{"compound": "ordered Zr0.25Ti0.75O2", "space_group": "C222, No. 21", "system": "ε_biax = -1.2% in the (100) plane", "method": "GGA-PBEsol", "effective mass of electrons [m0]": 0.62}
{"compound": "Cs2FCl", "space_group": "R-3m, No. 166", "method": "revPBE+D3(BJ)", "effective mass of electrons [m0]": 0.44}
{"compound": "CuAlO2", "space_group": "R-3m, No. 166", "system": "in the CuCrO2 lattice", "method": "GGA-PBE", "effective mass of electrons [m0]": 0.61}
{"compound": "Au2BiGaO4", "space_group": "P-3m1, No. 164", "method": "vdW-DF-cx", "remark": "doubtful: the gap is so narrow that the bands may be inverted", "effective mass of electrons [m0]": 0.44}